Computed values

Formula, System, Functional, Result
β-Si3N4(0001) substrate with reactive-site densities of 6.0 NH2/nm² and 6.0 NH/nm², "reaction N-H* + Sb(OEt)3 → N-Sb(OEt)2* + EtOH (first ligand exchange), 1.50 nm² cell", r2SCAN+rVV10, "R(H-O) in the transition-state geometry, new bond 1.24 Å; R(Sb-N) in the transition-state geometry, new bond 2.12 Å; TS bond length of the N–H bond that is cleaved 1.28 Å; TS bond length of the Sb–O bond that is cleaved 2.43 Å; lower bound on ν_imag at the transition state 1065 cm⁻¹"
hydroxylated bixbyite In2O3(111) surface with a bridging OH density of 3.4 nm⁻², "reaction OH* + NH3 → NH2* + H2O (surface group's replacement), 1.78 nm² cell", r2SCAN+rVV10, "R(H-O) in the transition-state geometry, new bond 0.98 Å; R(In-N) in the transition-state geometry, new bond 2.20 Å; TS bond length of the N–H bond that is cleaved 1.92 Å; transition-state interatomic distance of the In–O bond broken in the reaction, smaller of two values 2.59 Å; R(In-O) in the transition-state geometry, longer of the two bonds broken 4.73 Å; lower bound on ν_imag at the transition state 129 cm⁻¹"